Crystal, Space group, Theory, C_abs/V of a small sphere in water (400–700 nm) [μm²/μm³], C_abs/V of a small sphere in water (700–1350 nm) [μm²/μm³]
Nb5W3, "P4/mmm, tetragonal", r2SCAN, 11, 4.4
Co2ZnIn, Pmmm, r2SCAN, 16, 10
Mg2Al3Ge, "R-3m, rhombohedral", r2SCAN, 6.2, 1.8
LaNi2SbAs, "P4/nmm, tetragonal", r2SCAN, 18, 7.3
ZrRuPdIn, "F-43m, cubic", r2SCAN, 13, 6.6
Sc2RuGe, "P4/mmm, tetragonal", r2SCAN, 13, 5.1
NiGa2, "Fm-3m, cubic", r2SCAN, 18, 2.7
PdAgAu2, "P4/mmm, tetragonal", r2SCAN, 21, 5.6
Nb5Ge3B, "P6_3/mcm, hexagonal", r2SCAN, 14, 4.8
YHg3, "P6_3/mmc, hexagonal", r2SCAN, 20, 3.4
Ba2Rh2In3, "C2/m, monoclinic", r2SCAN, 19, 6.7
La2Ru2Ga, "Cmce, orthorhombic", r2SCAN, 11, 3.7
La2Rh2Ga, C2/c, r2SCAN, 14, 4.8
SrNi4Sb2, "R-3m, rhombohedral", r2SCAN, 26, 6.2
SrCa2Ag6, "P6/mmm, hexagonal", r2SCAN, 30, 7.9
Sr3Pt2Bi3, "Cmcm, orthorhombic", r2SCAN+rVV10, 15, 6.5
Ta6WAl, "Pm-3, cubic", r2SCAN, 13, 3.3
HfNbRu2, "Fm-3m, cubic", r2SCAN, 8.2, 5.8
PrRuSi, "P4/nmm, tetragonal", r2SCAN, 15, 7.5
YCr2C2, "Fddd, orthorhombic", r2SCAN, 16, 5.9
Hf3NbB4, Amm2, r2SCAN, 14, 5.5
Hf2ZrZn6, "P6/mmm, hexagonal", r2SCAN, 17, 6.8
Y6Au5, Immm, r2SCAN, 36, 5.6
LaZnAsN, P63mc, r2SCAN, 16, 11